{"formula": "NaAg2PuCl6", "sg": "R-3", "xc": "HSE06", "calculated E_gap [eV]": 3.54}
{"formula": "Ga7Co2Sc3", "sg": "No. 10", "xc": "r²SCAN", "net magnetic moment μ [Bohr magnetons per atom]": 0.00}
{"formula": "CrRh2O6", "sg": "P-31m", "xc": "r²SCAN", "ħω_p (intraband, unscreened) [eV]": 1.54, "lowest plasmon excitation energy [eV]": 10.26, "solar absorptance of an opaque sample [%]": 64, "visible light transmission (VLT) through a 10 nm film [%]": 52, "spectral width of the indefinite-permittivity range [eV]": 0.00, "average interband contribution to Im(ε) in the 800–2500 nm range": 16}
{"formula": "RhCaF6", "sg": "No. 12", "xc": "HSE06", "magnitude of the largest Rh magnetic moment within atomic spheres [μB]": 0.62}